| formula | case | method | remark | net Mo growth per cycle (100 °C) [atoms/nm²] | net Mo growth per cycle (200 °C) [atoms/nm²] | net Mo growth per cycle (300 °C) [atoms/nm²] | net Mo growth per cycle (400 °C) [atoms/nm²] |
|---|---|---|---|---|---|---|---|
| Mo((CH3)3CN)2(N(CH3)2)2/N2O thermal ALD process for Mo on Mo(110) | doses: 10 Pa for 2 s then 100 Pa for 10 s, with 5 s purges | a mean-field microkinetic model on optB88-vdW//rev-vdW-DF2 (worse than guessing on published processes) | this model missed its lab check; the model has no sink for the precursor's carbon, so any that stays limits growth; saturation is unsure, as dense layers rebuild the surface; no growth of Mo, with solid MoO2 favoured; that may be false, as this functional puts deposition too far uphill | 0.00 | 0.00 | 0.00 | 0.00 |